At the r²SCAN+D3 level, a-Ge24As24Se52 (at.%) (remark: a learned potential made the glass) shows a formation energy of -0.0970 eV/atom.

At the DFT (r2SCAN) level, amorphous Si39Al30Y19Ta12 oxynitride with 20% N (remark: a learned potential made the glass) shows a formation energy of -2.725 eV/atom.

According to r²SCAN+D3, a-As37Se63 (at.%) (remark: a learned potential made the glass) has a formation energy of -0.0164 eV/atom.

At the DFT (r2SCAN) level, a-Si0.78Ta0.16Al0.06O1.16N0.6 (remark: a learned potential made the glass) shows a formation energy of -2.188 eV/atom.

At the DFT (r2SCAN) level, amorphous Si40Al36Ta24 oxide (remark: a learned potential made the glass) shows a formation energy of -2.972 eV/atom.

According to r²SCAN+D3, amorphous Si18Ge5Se50Te26.9 (remark: a learned potential made the glass) has a formation energy of -0.189 eV/atom.

At the r²SCAN+D3 level, a-Ge18As15Te44.9Se22.1 (at.%) (remark: a learned potential made the glass) shows a formation energy of 0.0132 eV/atom.

At the DFT (r2SCAN) level, a-Si0.44Y0.28Mg0.2Ta0.08O1.3N0.27 (remark: a learned potential made the glass) shows a formation energy of -2.85 eV/atom.

At the DFT (r2SCAN) level, amorphous Si oxynitride with 23% N (remark: a learned potential made the glass) shows a formation energy of -2.381 eV/atom.

According to DFT (r2SCAN), a-(SiO2)0.83(Y2O3)0.17 (remark: a learned potential made the glass) has a formation energy of -3.154 eV/atom.

According to DFT (r2SCAN), a-(Al2O3)0.439(La2O3)0.228(SiO2)0.246(Ta2O5)0.088 (remark: a learned potential made the glass) has a formation energy of -3.261 eV/atom.

At the r²SCAN+D3 level, a-Ge22Te33.5Se44.5 (at.%) (remark: a learned potential made the glass) shows a formation energy of -0.0660 eV/atom.

At the DFT (r2SCAN) level, a-(SiO2)0.734(Y2O3)0.266 (remark: a learned potential made the glass) shows a formation energy of -3.282 eV/atom.

According to DFT (r2SCAN), a-(Al2O3)0.439(La2O3)0.316(SiO2)0.246 (remark: a learned potential made the glass) has a formation energy of -3.346 eV/atom.

At the DFT (r2SCAN) level, a-(La2O3)0.446(Al2O3)0.339(SiO2)0.125(TiO2)0.089 (remark: a learned potential made the glass) shows a formation energy of -3.422 eV/atom.

At the DFT (r2SCAN) level, a-Si0.72Ta0.17Y0.11O1.24N0.53 (remark: a learned potential made the glass) shows a formation energy of -2.361 eV/atom.

According to DFT (r2SCAN), a-SiO2–Al2O3 (95.3 mol% SiO2, 4.7 mol% Al2O3) (remark: a learned potential made the glass) has a formation energy of -2.932 eV/atom.

According to DFT (r2SCAN), a-(MgO)0.57(SiO2)0.43 (remark: a learned potential made the glass) has a formation energy of -2.924 eV/atom.

At the r²SCAN+D3 level, amorphous As27Sb6Te50.9S16.1 (remark: a learned potential made the glass) shows a formation energy of 0.0430 eV/atom.

According to r²SCAN+D3, a-As40Se10.2S49.8 (at.%) (remark: a learned potential made the glass) has a formation energy of -0.0588 eV/atom.

According to DFT (r2SCAN), amorphous Si56Al28La16 oxide (remark: a learned potential made the glass) has a formation energy of -3.107 eV/atom.

At the r²SCAN+D3 level, a-Ge18Si13As27Se42 (at.%) (remark: a learned potential made the glass) shows a formation energy of -0.127 eV/atom.

According to r²SCAN+D3, a-Ge5As41Te7.6S46.4 (at.%) (remark: a learned potential made the glass) has a formation energy of -0.0594 eV/atom.

According to DFT (r2SCAN), a-Si0.44Y0.28Mg0.2Ti0.08O1.27N0.26 (remark: a learned potential made the glass) has a formation energy of -2.871 eV/atom.

According to DFT (r2SCAN), amorphous Si41Al34Sr17Y8 oxide (remark: a learned potential made the glass) has a formation energy of -3.159 eV/atom.

At the DFT (r2SCAN) level, a-(SiO2)0.71(Al2O3)0.29 (remark: a learned potential made the glass) shows a formation energy of -2.976 eV/atom.

According to r²SCAN+D3, a-Ge14Sb19Te28.1Se38.9 (at.%) (remark: a learned potential made the glass) has a formation energy of -0.101 eV/atom.

According to DFT (r2SCAN), a-Si0.95Al0.05O1.18N0.53 (remark: a learned potential made the glass) has a formation energy of -2.239 eV/atom.

At the r²SCAN+D3 level, a-As40Se21.6S38.4 (at.%) (remark: a learned potential made the glass) shows a formation energy of -0.0524 eV/atom.

At the DFT (r2SCAN) level, a-Si0.76Sc0.14Mg0.1O1.45N0.26 (remark: a learned potential made the glass) shows a formation energy of -2.678 eV/atom.

At the DFT (r2SCAN) level, a-Si0.81Ta0.19O1.32N0.51 (remark: a learned potential made the glass) shows a formation energy of -2.282 eV/atom.

At the r²SCAN+D3 level, a-Si11Sb21Te29.2S38.8 (at.%) (remark: a learned potential made the glass) shows a formation energy of -0.254 eV/atom.